First-principles data

## orthorhombic Y3IrO (space group Cmcm), N_i
r2SCAN results
total magnetic moment of the cell with one extra N atom relative to the pristine cell: 0.00 μB

## tetragonal ZrNbNi6 (space group P4/mmm), N_i
r2SCAN results
total magnetic moment of the cell with one extra N atom relative to the pristine cell: -7.13 μB

## Zr5Al3N (space group P63/mcm), interstitial N
r2SCAN results
total magnetic moment of the cell with one extra N atom relative to the pristine cell: 0.00 μB